Simulation summary

HSE predicts that CaMgRh3Sr (R3m, No. 160) has a largest normal-mode wavenumber at the simulation cell's Brillouin-zone center of 318.5 cm⁻¹ and an energy of mixing ΔE_mix (reference states: Ca2Rh3Mg and Sr2Rh3Mg, both in space group R-3m) of 9.094 meV per atom. HSE predicts that AsCdSbSn (R3m, No. 160) has a theoretical bandgap of 0.00 eV. MACE-MPA-0 (machine-learned potential) gives BeGe2P4Sn (I-4, No. 82) a B_0 of 52 GPa. MS2 gives BInN2 (P-4m2, No. 115) a hole conductivity effective mass (directional harmonic mean) of 0.309 mₑ. rev-vdW-DF2 gives HfMoS3Te (P3m1) (remark: without LO-TO splitting) a highest optical phonon frequency at Γ of 385 cm⁻¹. r2SCAN+D4 predicts that In4AlPAs4 (Imm2) has a theoretical smallest direct gap of 0.709 eV. HSE predicts that BeCd3S2Te2 (Cm) has a theoretical bandgap of 1.62 eV. GGA-PBEsol predicts that AlAsGaN (R3m, No. 160) has a ρλ perpendicular to the c-axis of 28.63 10⁻¹⁶ Ω m² and a c-axis resistivity scaling figure of merit (ρ_0λ) of 44.34 10⁻¹⁶ Ω m².